Simulation summary

SrCeO3 (P3m1), Sc-for-Sr substitution (Sc_Sr), 1/6 substitution | PBE | net spin magnetisation per cell 1 μ_B | highest spin magnetic moment among all atomic sites 0.256 μ_B